Calculated properties

| crystal | method | remark | diffusion barrier for hops on the terrace above the step [eV] | step-edge diffusion barrier (hopping along the step's foot) [eV] | activation energy for hopping down over the step edge, starting at the upper edge [eV] | Ehrlich–Schwoebel barrier for hopping (step-descent saddle energy minus terrace saddle energy) [eV] | E$_{a}$ for step descent by exchange (initial state at the upper step edge) [eV] | ES barrier for descent by exchange, E$_{saddle}$(step) − E$_{saddle}$(terrace) [eV] |
|---|---|---|---|---|---|---|---|---|
| lone copper adatom at a close-packed step on Cu(100) whose edge has bismuth in every second site | r²SCAN+rVV10 | this method missed its lab check on barriers; the adatom is metastable, as it's lower once it enters or rearranges the surface; it may sink or react before it hops; the added element's arrangement is assumed | 0.620 | 0.484 | 0.910 | 0.585 | 0.003 | -0.322 |
| single Rh adatom at a B-type step on Rh(111) with 50% Al in the edge row, at every other site | RPBE | the same calculation in r2SCAN+rVV10 missed its lab check on barriers; the adatom is metastable, as it's lower once it enters or rearranges the surface; the added element's arrangement is assumed | 0.159 | 0.611 | 0.671 | 0.156 | 0.242 | -0.273 |